First-principles data

At the LDA on r²SCAN+rVV10 geometries level, a ferroelectric o-phase (Pca21) Hf0.5Zr0.5O2 (001) layer between two grounded N-terminated ZrN (111) contacts (8 cation planes thick, ordered alloy, rock-salt ZrN strained to fit the film, abrupt single-domain model, polarization counted from cubic fluorite) (remark: the same calculation in HSE06 missed its lab check; the electrode is strained by up to 6.7%; an electrode reconstructed) shows an electron barrier (interface that the polarization points away from) of 0.55 eV, an electron barrier (interface that the polarization points toward) of 1.04 eV, a hole barrier (interface that the polarization points away from) of 3.46 eV and a hole barrier (interface that the polarization points toward) of 2.98 eV.